PW91 gives rock-salt HfC (space group Fm-3m) (at 20 GPa) a density of states within about 0.2 eV of the Fermi level of 0.138 states/eV per atom, a Drude plasma energy (mean over directions) of 3.529 eV and a resistivity times mean free path, ρλ (mean over directions) of 28.00 10⁻¹⁶ Ω m².
DFT (PBEsol) gives TiMoGe₂Si₂ (space group C2) a density of states within about 0.2 eV of the Fermi level of 0.456 states/eV per atom.
DFT (PBEsol) gives YHg (space group Pm3̄m) (under biaxial strain of +2% in the (001) plane) a density of states within about 0.2 eV of the Fermi level of 1.122 states/eV per atom, a mean Fermi velocity of 3.302 10⁵ m/s, an energy relative to the unstrained cell of 5.297 meV/atom and a mean in-plane stress, positive in tension of 1.611 GPa.
DFT (PBEsol) predicts that WCu (space group P4/mmm) (under biaxial strain of -1% in the (001) plane) has a density of states within about 0.2 eV of the Fermi level of 0.721 states/eV per atom, a mean Fermi velocity of 5.334 10⁵ m/s, an energy relative to the unstrained cell of 2.274 meV/atom and a mean in-plane stress, positive in tension of -2.860 GPa.
RPBE gives IrAl₂ (space group P4/mmm) (+1.5% uniaxial deformation along [110], cell otherwise fixed) a density of states within about 0.2 eV of the Fermi level of 0.318 states/eV per atom, a mean Fermi velocity of 8.498 10⁵ m/s, an energy relative to the unstrained cell of 2.314 meV/atom and a uniaxial stress, positive in tension of 2.697 GPa.
DFT (PBE) predicts that L10 PtZn (space group P4/mmm) has a density of states within about 0.2 eV of the Fermi level of 0.229 states/eV per atom and a mean Fermi velocity of 10.79 10⁵ m/s.
DFT (PBE) predicts that Ni2In-type dicobalt germanide (at a pressure of 8 GPa) has a density of states within about 0.2 eV of the Fermi level of 1.046 states/eV per atom.
DFT (PBEsol) gives Pt2NiCuAl5 (space group P3m1) (at 4.5 GPa) a density of states within about 0.2 eV of the Fermi level of 0.478 states/eV per atom.